DFT results

orthorhombic TaGa2 [Pnma, no. 62] was studied in DFT (r2SCAN), where its elastic shear modulus equals 85 GPa and its Young's modulus (Y) equals 214 GPa.
Within r²SCAN+U, GeVO4 [Cmmm] is found to have an elastic shear modulus of 146 GPa and a Young's modulus (Y) of 370 GPa.
Within DFT (r2SCAN), tetragonal Co2Ni4Cu [I4/mmm, no. 139] is found to have an elastic shear modulus of 94 GPa and a Young's modulus (Y) of 246 GPa.
monoclinic HfGeVO6 [P2/c, no. 13] was studied in r²SCAN+U, where its elastic shear modulus equals 114 GPa and its Young's modulus (Y) equals 294 GPa.
Within DFT (r2SCAN), hexagonal Mg6IrTl2 [P-62m, no. 189] is found to have an elastic shear modulus of 29 GPa and a Young's modulus (Y) of 73 GPa.
Within r²SCAN+rVV10, triclinic RbSnS3 [P-1, no. 2] is found to have an elastic shear modulus of 10 GPa and a Young's modulus (Y) of 27 GPa.
hexagonal Ta3GaC2 [P63/mmc, no. 194] was studied in DFT (r2SCAN), where its elastic shear modulus equals 160 GPa and its Young's modulus (Y) equals 394 GPa.
Within r²SCAN+rVV10, orthorhombic Sr2Al2O5 [Ima2, no. 46] is found to have an elastic shear modulus of 65 GPa and a Young's modulus (Y) of 169 GPa.
Within DFT (r2SCAN), tetragonal Ti10HgPbSb4 [I422, no. 97] is found to have an elastic shear modulus of 63 GPa and a Young's modulus (Y) of 160 GPa.
monoclinic BaCaCoN2 [C2/m, no. 12] was studied in DFT (r2SCAN), where its elastic shear modulus equals 25 GPa and its Young's modulus (Y) equals 65 GPa.
Within DFT (r2SCAN), orthorhombic Ho3CrC3 [Cmcm, no. 63] is found to have an elastic shear modulus of 72 GPa and a Young's modulus (Y) of 183 GPa.
Within r²SCAN+U, clinopyroxene SrMnGe2O6 is found to have an elastic shear modulus of 49 GPa and a Young's modulus (Y) of 126 GPa.
Sc7Pd2Te2 [Imm2] was studied in DFT (r2SCAN), where its elastic shear modulus equals 34 GPa and its Young's modulus (Y) equals 89 GPa.
orthorhombic Hf2Pd2Au [Cmcm, no. 63] was studied in DFT (r2SCAN), where its elastic shear modulus equals 57 GPa and its Young's modulus (Y) equals 154 GPa.
Within DFT (r2SCAN), Mg3ZnTe4 [I-42m] is found to have an elastic shear modulus of 16 GPa and a Young's modulus (Y) of 41 GPa.
zircon-type ErVO4 was studied in r²SCAN+U, where its elastic shear modulus equals 58 GPa and its Young's modulus (Y) equals 153 GPa.